Simulation summary

crystal	system	functional	remark	result
Br-terminated Si(001)-(2×1)	neutral Sn atom on Si's site, 2.36 nm² cell	rev-vdW-DF2//r2SCAN+rVV10	r2SCAN+rVV10 missed its lab check	E(top layer) − E(layer 9) -0.28 eV; energy of the atom in the second layer relative to the ninth layer -0.11 eV; layer-9-to-layer-3 segregation energy, inter-row position, negative values favour segregation -0.20 eV; ΔE(9→3) under a dimer row, negative when favorable 0.04 eV; layer-9-to-layer-4 segregation energy, inter-row position, negative values favour segregation -0.18 eV; fourth-layer segregation energy under a dimer row, referenced to the ninth layer, negative if favourable 0.13 eV
clean Ge(001)-2×1 at an in-plane strain of −3.0%	neutral Al atom on Ge's site, 1.20 nm² cell	HSE06-D3(BJ)//r2SCAN+rVV10	r2SCAN+rVV10 missed its lab check	E(top layer) − E(layer 9) -0.37 eV; energy of the atom in the second layer relative to the ninth layer -0.06 eV; layer-9-to-layer-3 segregation energy, inter-row position, negative values favour segregation -0.21 eV; ΔE(9→3) under a dimer row, negative when favorable -0.10 eV; layer-9-to-layer-4 segregation energy, inter-row position, negative values favour segregation -0.10 eV; fourth-layer segregation energy under a dimer row, referenced to the ninth layer, negative if favourable 0.03 eV
Br-terminated Si(001)-(2×1)	neutral Pb atom on Si's site, 2.36 nm² cell	HSE06-D3(BJ)//r2SCAN+rVV10	r2SCAN+rVV10 missed its lab check	E(top layer) − E(layer 9) -0.18 eV; energy of the atom in the second layer relative to the ninth layer -0.16 eV; layer-9-to-layer-3 segregation energy, inter-row position, negative values favour segregation -0.25 eV; ΔE(9→3) under a dimer row, negative when favorable 0.08 eV; layer-9-to-layer-4 segregation energy, inter-row position, negative values favour segregation -0.23 eV; fourth-layer segregation energy under a dimer row, referenced to the ninth layer, negative if favourable 0.17 eV
Cl-terminated Ge(001)-(2×1)	neutral Pb atom on Ge's site, 1.28 nm² cell	RPBE//r2SCAN+rVV10	r2SCAN+rVV10 missed its lab check	E(top layer) − E(layer 9) -0.25 eV; energy of the atom in the second layer relative to the ninth layer -0.12 eV; layer-9-to-layer-3 segregation energy, inter-row position, negative values favour segregation -0.18 eV; ΔE(9→3) under a dimer row, negative when favorable 0.02 eV; layer-9-to-layer-4 segregation energy, inter-row position, negative values favour segregation -0.15 eV; fourth-layer segregation energy under a dimer row, referenced to the ninth layer, negative if favourable 0.10 eV
clean (001) surface of germanium with 2×1 periodicity	neutral N atom on Ge's site, 1.28 nm² cell	HSE06-D3(BJ)//r2SCAN+rVV10	r2SCAN+rVV10 missed its lab check; its electronic state is in doubt	E(top layer) − E(layer 9) -1.84 eV